Calculations on acetylacetone (enol) adsorbed on Si(111), with one H on each top Si atom (coverage 0.87 per nm², reacted: C5H9O2 (with H from the surface, on Si)) with RPBE-D3//r²SCAN+rVV10 (remark: not checked against measurements; other products may be lower) yield a reactive chemisorption energy, gas-phase reference (negative = exothermic) of -0.85 eV.
With HSE06-D3//r²SCAN+rVV10, we obtain for HCOOH on low-cristobalite SiO₂(101) with OSiMe3 and OH densities of 2.4 and 2.4 per nm², respectively (coverage 0.61 per nm², reacted: C2H5O2 (with CH3 from the surface, on Si)) (remark: not checked against measurements; one of several forms of this termination; other products may be lower) a reactive chemisorption energy, gas-phase reference (negative = exothermic) of -1.51 eV.